DFT results

optB88-vdW//rev-vdW-DF2 run on AlH(CH₃)₂* → AlH(CH₃)* + CH₃* on the Al/Sc-terminated Al₃Sc(111) surface with 16.4 preadsorbed Al atoms/nm², surface cell area 1.16 nm² (remark: the same calculation in rev-vdW-DF2 missed its lab check on clean surfaces' barriers; the surface itself rearranges; an adsorbed state may be short-lived; counts from the reactant's rearranged layer) finished: reverse activation barrier from the separately adsorbed products = 0.92 eV
r2SCAN-D4//ωB97X-D3(BJ) run on unimolecular decomposition of SnOF(g) to SnO(g) and F(g) (remark: not checked against measurements) finished: bond dissociation energy at 0 K = 3.16 eV
transition-state theory on r2SCAN+rVV10 (no better than guessing on published processes) run on bare W(110) versus amorphous Si3N4 with 4.3 NH2 and 4.3 NH per nm², initial uptake of tetraisopropoxohafnium with no inhibitor, precursor at 10 Pa (remark: this method missed its lab check on sticking probabilities; first steps on ideal surfaces, not a film's selectivity; one patch of a glass that a learned potential made; the slab has a lower form; this approach missed its lab check on selectivity; uptake on W(110) may be too high) finished: log10 of the uptake rate on W(110) over that on Si3N4 (150 °C) = 0.0, log10 of the uptake rate on W(110) over that on Si3N4 (250 °C) = 0.0, log10 of the uptake rate on W(110) over that on Si3N4 (350 °C) = 0.5
a mean-field microkinetic model on r2SCAN+rVV10//rev-vdW-DF2 (worse than guessing on published processes) run on thermal atomic layer deposition of CoAl by sequential pulses of Co(CH₂CHCH₂)(CO)₃ and AlH₃(N(CH₃)₃) on the Al/Co-terminated CoAl(110) surface, doses: 10 Pa for 2 s then 100 Pa for 10 s, with 5 s purges (remark: this model missed its lab check; growth from the precursor alone may be false; the model has no sink for the precursor's carbon, so any that stays limits growth; the slab's lower magnetic state isn't used; the cycles deposit an excess of the co-reactant's metal, with solid Al2O3 favoured; the co-reactant alone keeps depositing its own metal) finished: net Al growth per cycle (100 °C) = 46000 atoms/nm², net Co growth per cycle (100 °C) = 0.013 atoms/nm²
r2SCAN run on monoclinic HfO2 [P21/c], Pd on Hf's site, charge -2, atom: O with 3 Hf at 2.03 to 2.15 Å, 3.1 Å from the defect finished: Bader charge of O (ground state) = -1.30 e, change in the Bader charge of O (from the perfect crystal) = 0.05 e
r2SCAN+rVV10 run on H₂S adsorbed on the bare (111) facet of Rh, coverage 1.01 per nm², reacted: split into S (on Rh) and 2 × H (on Rh), 2 S-H bonds opened (remark: this method missed its lab check; other products may be lower) finished: reactive adsorption energy from the gas (negative if exothermic) = -3.65 eV
HSE06 ΔSCF on r2SCAN geometries run on amorphous InGaZnO_x (In/Ga/Zn molar ratio 2/3/1), O atom (of a hydroxyl; neighbours Ga at 1.91 Å (which has 5 O), In at 2.16 Å (6 O); H at 0.979 Å; 0.98 Å from the defect) at interstitial H (charge +1; as a hydroxyl; nearest metals Ga at 2.4 Å, Ga at 2.7 Å, In at 2.7 Å, Zn at 2.8 Å and Ga at 2.9 Å) (remark: a learned potential made the glass; without the cell's charged background, about 0.2 eV higher per unit of positive charge) finished: core-level O 1s binding-energy shift (relative to its element's mean in the defect-free film) = 1.30 eV
transition-state theory on optB88-vdW//r2SCAN+rVV10 run on clean W(110), reaction Mo(CO)6 → Mo(CO)5* + CO* at a full inhibitor layer of 1,2,4-triazole (bound by triazole → C2H3N3*; 2.7 per nm²), less one molecule per cell,, in-plane cell area 1.48 nm², pressure of the gas 10 Pa (remark: not checked against measurements; an unconfirmed saddle; the product can fall back, so it assumes a further step that takes 1 s; with estimated vibrations) finished: log10 of the net rate per site in s⁻¹, ignoring competing reactions (150 °C) = -7.1, log10 of the net rate per site in s⁻¹, ignoring competing reactions (250 °C) = -5.8, log10 of the net rate per site in s⁻¹, ignoring competing reactions (350 °C) = -4.9
RPBE-D3//r2SCAN+rVV10 run on SiMe3(NMe2) adsorbed on Si(111), with one Cl on each top Si atom, molecular adsorption, coverage 0.87 nm⁻² (remark: not checked against measurements) finished: adsorption energy (negative if bound) = -0.43 eV
HSE06-D3(BJ)//r2SCAN+rVV10 run on amorphous AlOF, reaction Al* + 3 F* + 3 HNMe2(g) → Al vacancy + Al(NMe2)3(g) + 3 HF(g) at a top Al atom (originally bonded to 4 F and 2 O), surface: rebuilt, cell area: 1.39 nm² (remark: r2SCAN+rVV10 missed its lab check on which materials etch; one site of one small amorphous model) finished: overall reaction energy per atom removed = 8.26 eV
r2SCAN+rVV10 run on calcium- and germanium-codoped wurtzite AlN, with 8.33% and 8.33% of cation sites occupied, respectively, unstressed, disorder represented by a single Al₄₀Ca₄Ge₄N₄₈ quasirandom cell finished: effective coordination number of Al = 3.9, mean bond length of Al = 1.894 Å, effective coordination number of Ca = 4.0, mean bond length of Ca = 2.226 Å, effective coordination number of Ge = 3.9, mean bond length of Ge = 1.886 Å
r2SCAN+rVV10 run on amorphous Al2O3 with 7.2 OH per nm², reaction C6H6O3P* + H* → C6H6 + HO3P* at a full inhibitor layer of phenylphosphonic acid (bound by PhPO3H2 + OH* → PC6H6O3* + H2O; 3.6 per nm²), 1.11 nm² cell (remark: this method missed its lab check on layers' densities and losses; one patch of a glass that a learned potential made; the slab has a lower form) finished: reaction energy (to the adsorbed products) = -0.32 eV, reaction energy (to the separated products) = 0.21 eV, desorption energy of the gaseous product = 0.54 eV
HSE06 run on Al₂O₃/In₀.₅Ga₀.₅As(001) stack (As-terminated substrate), added O atom (bonded to 1 H at 0.97 Å, 1 Ga at 1.93 Å and 1 In at 2.45 Å; 2.9 Å into the In0.5Ga0.5As from the interface) at O on As's site with added H (charge +2; 3.0 Å into the In0.5Ga0.5As from the interface) in a stack (remark: one small model of the interface; the alloy is an ordered stand-in) finished: intrinsic-atomic-orbital (IAO) charge of O (ground state) = -0.75 e
LAK on r2SCAN geometries run on amorphous InGaZnO₄, In atom (bonded to 6 O at 2.13 to 2.40 Å), undefected host, quenched structure no. 8 (remark: such values missed their lab check, which had only other elements; a learned potential made the glass) finished: quadrupole coupling C_Q of ¹¹⁵In = 203 MHz
LDA on r2SCAN+rVV10 geometries run on w-AlN(0001) capacitor (Pd(110) electrodes, shorted, V = 0), tFE = 8 cation layers, Pd (FCC) strained to match the FE, single domain, abrupt metal/FE interfaces (remark: the same calculation in HSE06 missed its lab check) finished: electron barrier (interface that the polarization points away from) = 3.39 eV, electron barrier (interface that the polarization points toward) = 2.56 eV, hole barrier (interface that the polarization points away from) = 0.91 eV, hole barrier (interface that the polarization points toward) = 1.74 eV
ωB97M-V//ωB97X-D3(BJ) run on the gas-phase dissociation GeCl3(OSiH3)⁺ → GeCl2(OSiH3) + Cl⁺ (remark: not checked against measurements; the ion is at best metastable) finished: dissociation energy at 0 K = 6.35 eV
r2SCAN run on amorphous In-Ga-Zn oxide (In:Ga:Zn = 2:1:2), In atom (bonded to 5 O; 3.78 Å from the defect) at interstitial H (charge +1; as a hydroxyl; nearest metals In at 2.6 Å, In at 2.7 Å, Zn at 2.7 Å, Zn at 2.8 Å and Zn at 3.0 Å) (remark: not checked against measurements; a learned potential made the glass; without the cell's charged background, about 0.2 eV higher per unit of positive charge; with the core hole its sign may differ) finished: initial-state In 1s binding-energy shift (relative to its element's mean in the defect-free film) = 0.08 eV, initial-state In 1s binding-energy shift (relative to the same atom without the defect) = 0.08 eV
r2SCAN+rVV10 run on Si₄₂C₁₀O₆₄ model of amorphous silicon oxycarbide containing 9 at.% carbon and no hydrogen, reaction Si-C + H2 → Si-H + H-C of one molecule with one Si-C bond, reaction at Si having 2 Si–O and 2 Si–C bonds, cleaving a representative 1.89 Å bond to C that is 4-fold coordinated by Si at 84°, 103° and 112° to the cleaved bond (remark: the glass is a bond-switching model) finished: zero-point correction to the energy of the molecule beside the bond before it reacts (relative to the free gas and the empty glass) = 0.12 eV, zero-point correction to the reaction energy (from the free gas and the empty glass) = 0.28 eV
r2SCAN+rVV10 run on α-cristobalite SiO2(101) with 4.9 single silanols per nm², etch step (*O)2SiCl2 + HF(g) → (*O)SiCl2F + *OH (HF breaking the Si-O back bond; once the site has reacted with 1 HCl), 1.63 nm² cell (remark: charges from the smooth valence density) finished: total Bader charge of the atoms that came from the gas (at the transition state) = -0.10 e, total Bader charge of the atoms that came from the gas (with the products adsorbed) = -0.16 e
r2SCAN+rVV10 run on initially bare MgO(100), after replacing 11.4 O per nm² by 2 F each, 1.41 nm² cell (remark: a rebuilt layer, which a real surface needn't reach; the slab may be too thin) finished: mean Bader charge (added F bonded to 3 Mg, with at least one of those over 0.6 Å above it) = -0.92 e, mean F-Mg bond length (added F bonded to 3 Mg, with at least one of those over 0.6 Å above it) = 1.988 Å
r2SCAN ΔSCF on r2SCAN+rVV10 geometries run on gaseous bis(ethylcyclopentadienyl)magnesium (Mg(EtCp)2), Mg atom (bonded to 10 C), isolated-molecule calculation (remark: its lab check passed, but lacked some of these elements) finished: core-level Mg 2p3/2 binding-energy shift (relative to Mg bonded to 10 C in gaseous MgCp2) = -0.31 eV, initial-state part of the Mg 2p3/2 shift (relative to Mg bonded to 10 C in gaseous MgCp2) = -0.16 eV, final-state (screening) part of the Mg 2p3/2 shift (relative to Mg bonded to 10 C in gaseous MgCp2) = -0.15 eV
transition-state theory on HSE06-D3(BJ)//r2SCAN+rVV10 run on β-Si3N4(0001) with 6.0 OH and 6.0 NH per nm², reaction O-H* + HfCp(OMe)3 → O-Hf(OMe)3* + CpH (HfCp(OMe)3 = (cyclopentadienyl)trimethoxohafnium), 1.50 nm² cell, gas at 10 Pa (remark: r2SCAN+rVV10 missed its lab check on sticking probabilities; a higher saddle may lie on the way; the slab has a lower form; with estimated vibrations) finished: log10 of the net rate per site in s⁻¹, ignoring competing reactions (150 °C) = -3.8, log10 of the net rate per site in s⁻¹, ignoring competing reactions (250 °C) = -4.0, log10 of the net rate per site in s⁻¹, ignoring competing reactions (350 °C) = -4.1, log10 of the net rate per site in s⁻¹, ignoring competing reactions (450 °C) = -4.2
HSE06 on r2SCAN+rVV10 geometries run on polar orthorhombic Hf₀.₅Zr₀.₅O₂ (space group Pca2_1) with 6.25% of the cations replaced by Al and 6.25% by Ta, all stresses relaxed to zero, one SQS model Hf₁₄Zr₁₄Al₂Ta₂O₆₄, homogeneous (not domain-wall) switching with polar and spacer layers swapped (remark: not checked against measurements; may be too low, as this method's own top may lie elsewhere; another path to the same state is lower) finished: switching barrier = 16.4 meV per formula unit
r2SCAN ΔSCF run on 2H-tungsten disulphide, V_W center, 2H polytype, at the measured lattice, charge 0, atom: S with 2 W at 2.34 to 2.39 Å, 2.4 Å from the defect (remark: such values missed their lab check, which had only other elements) finished: initial-state part of the S 2p shift (relative to the perfect crystal) = -0.75 eV